{"compound": "SnS₃", "space_group": "P2₁/m", "method": "HSE06", "calculated E_g [eV]": 1.35}
{"compound": "IrY₂O₅", "space_group": "C2/m", "method": "r²SCAN", "total magnetic moment per atom [Bohr magnetons per atom]": 0.00}
{"compound": "CaScVO4", "space_group": "Pnma", "method": "r²SCAN", "ΔE_f [eV/atom]": -3.26}
{"compound": "NbCu₅O₄", "space_group": "P2₁/c", "method": "r²SCAN", "remark": "the magnetic order is undecided", "total magnetic moment per atom [Bohr magnetons per atom]": 0.05}
{"compound": "MgAl2SbAsSe4", "space_group": "P3m1", "method": "G0W0@r2SCAN (with r2SCAN's spin-orbit coupling added)", "calculated G0W0+SOC direct band gap [eV]": 2.14, "calculated offset of the smallest direct gap above the band gap in G0W0 with SOC [eV]": 0.04}
{"compound": "SiTeSe", "space_group": "P2₁/c", "method": "r2SCAN+rVV10", "average volume per atom [A^3/atom]": 31.2}
{"compound": "FeCoBa₄N₄", "space_group": "P2₁/m", "method": "r²SCAN", "ΔE_f [eV/atom]": -0.65}
{"compound": "RhCo₂", "space_group": "P6₃/mmc", "method": "r²SCAN", "ΔE_f [eV/atom]": -0.04}